With DFT-PBEsol, we obtain for rocksalt ScS an electronic mean free path at room temperature of 3.141 nm.
Calculations on B2 YCu with DFT-PBEsol yield an electronic mean free path at room temperature of 6.718 nm.
With DFT-r2SCAN, we obtain for Ca3 N1 Si1 (#221) an electronic mean free path at room temperature of 3.960 nm.
Calculations on Pt7 Sb1 (#225) with DFT-PBEsol yield an electronic mean free path at room temperature of 2.851 nm.